Calculated properties

Compound & Space group & Method & Longitudinal elastic constant c$_{l}$ (input to AMSET) [GPa] \\
\hline
LaHfSbO$_{6}$ & P312 & strained cells' stresses (r2SCAN) & 217 \\